Computed values

InBi (001) surface (#129), slab thickness = 10.0 Å by PBE -> theoretical energy gap 0.0 eV
rock salt KF (001) surface, slab thickness = 21.2 Å by PBE -> ionization energy 5.7 eV; vs experiment: KF (Fm-3m): ionisation energy 10.44 eV (photoelectric threshold)
ordered Ga0.5Al0.5Sb (11-20) surface (#156), slab thickness = 4.4 Å by PBE -> electron affinity χ 3.8 eV
ZrTiSi2 (Pmn21) by PBE -> density of states within about 0.2 eV of the Fermi energy 0.300 states/eV per atom